According to PET-OMat-S (machine-learned potential), the D022 VPd3 (100) surface [I4/mmm] (7.6 Å slab) (remark: not the ground state) has a γ_surf of 1.83 J m⁻². At the SevenNet-0 (machine-learned potential) level, the ordered Hg0.5Zn0.5Te (110) surface [I-42d] (6.7 Å slab) shows a γ_surf of 0.16 J m⁻². According to HSE, the Hf2Nb2CN2 (100) surface [Imm2] (4.4 Å slab) (remark: doubtful: it includes the strain energy of another functional's geometry) has a γ_surf of 1.75 J m⁻². At the PET-OMAD-S (machine-learned potential) level, the Hf6ZrTi2 (10-10) surface [P6/mmm] (8.4 Å slab) shows a γ_surf of 2.06 J m⁻². At the GAM level, the ordered Hf0.5Ti0.5Se2 (110) surface [Imma] (10.3 Å slab) (remark: doubtful: it includes the strain energy of another functional's geometry) shows a γ_surf of 0.21 J m⁻². At the LDA level, the (101) surface of tetragonal TlS [I4/mcm] (7.7 Å film) (remark: doubtful: it includes the strain energy of another functional's geometry) shows a γ_surf of 0.48 J m⁻². According to GGA-PBEsol, the (101) surface of TaNb9 [P4/mmm] (9.6 Å film) has a γ_surf of 2.67 J m⁻². According to r²SCAN, the (100) surface of VPd5Au2 [I4/mmm] (9.8 Å film) (remark: doubtful: it includes the strain energy of another functional's geometry) has a γ_surf of 1.53 J m⁻². According to r²SCAN, the ZrCoSi (100) surface [Pnma] (9.6 Å slab) has a γ_surf of 2.40 J m⁻². At the r²SCAN level, the (10-10) surface of Mg5In [R32] (7.9 Å film) shows a γ_surf of 0.74 J m⁻². According to PET-OMAD-S (machine-learned potential), the Sc3Cu (010) surface [Immm] (4.8 Å slab) has a γ_surf of 1.05 J m⁻². According to r²SCAN, the Ni3In2 (10-11) surface [P63/mmc] (8.5 Å slab) has a γ_surf of 1.33 J m⁻². According to SevenNet-l3i5+D3(BJ) (machine-learned potential), the ordered Cd0.75Zn0.25S0.75Se0.25 (010) surface [Cm] (10.2 Å slab) has a γ_surf of 0.47 J m⁻². At the PET-OMat-S (machine-learned potential) level, the (100) surface of Na3CrO4 [I-42m] (12.5 Å film) shows a γ_surf of 0.68 J m⁻². According to r²SCAN, the NiPS (010) surface [P21/c] (10.9 Å slab) has a γ_surf of 0.50 J m⁻². According to SevenNet-0 (machine-learned potential), the Ta2NbGe2 (100) surface [P4/mbm] (6.8 Å slab) has a γ_surf of 2.20 J m⁻².